Ba3Ge2N2 (P21/m) (r2SCAN structure, axes b < a < c) was studied in r²SCAN + Boltzmann transport with a constant relaxation time (remark: this method missed its lab check on Hall coefficients for a constant mean free path; without dispersion, so weakly bound layers or chains may lie too far apart; a component's sign depends on the scattering that is assumed; so anisotropic that a polycrystal's value can lie far from the mean; numerically unsure, as it hardly conducts in one direction), where its ordinary ⟨R_H⟩ (295 K, B → 0, orientation average) equals -10.9 ×10⁻¹⁰ m³/C.
Within LAK + Boltzmann transport with a constant relaxation time, orthorhombic Bi3Ni (Pnma, No. 62) (r2SCAN structure, axes b < a < c) (remark: the same calculation in r2SCAN missed its lab check on Hall coefficients for a constant mean free path; without dispersion, so weakly bound layers or chains may lie too far apart; a component's sign depends on the scattering that is assumed; so anisotropic that a polycrystal's value can lie far from the mean) is found to have an ordinary Hall effect (OHE) coefficient in a weak a-axis magnetic field at 295 K (negative for electrons) of 2.51 ×10⁻¹⁰ m³/C, a weak-field ordinary Hall coefficient at 295 K with the magnetic field along the b axis of -2.52 ×10⁻¹⁰ m³/C, a low-field ordinary R_H (295 K, H ∥ c) of 3.34 ×10⁻¹⁰ m³/C and an ordinary ⟨R_H⟩ (295 K, B → 0, orientation average) of 1.11 ×10⁻¹⁰ m³/C.
Within HSE06 + Boltzmann transport with a constant relaxation time, tetragonal Ni2P2Sr (I4/mmm, No. 139) (r2SCAN structure) (remark: the same calculation in r2SCAN missed its lab check on Hall coefficients for a constant mean free path; a component's sign depends on the scattering that is assumed; so anisotropic that a polycrystal's value can lie far from the mean) is found to have an ordinary Hall effect (OHE) coefficient in a weak a-axis magnetic field at 295 K (negative for electrons) of 0.761 ×10⁻¹⁰ m³/C, a low-field ordinary R_H (295 K, H ∥ c) of -0.473 ×10⁻¹⁰ m³/C and an ordinary ⟨R_H⟩ (295 K, B → 0, orientation average) of 0.350 ×10⁻¹⁰ m³/C.
Within r²SCAN + SOC + Boltzmann transport with a constant relaxation time, monoclinic B2Ni2Y (C2/c, No. 15) (r2SCAN structure, axes b < c < a) (remark: the same calculation in r2SCAN missed its lab check on Hall coefficients for a constant mean free path; so anisotropic that a polycrystal's value can lie far from the mean) is found to have an ordinary ⟨R_H⟩ (295 K, B → 0, orientation average) of 1.09 ×10⁻¹⁰ m³/C.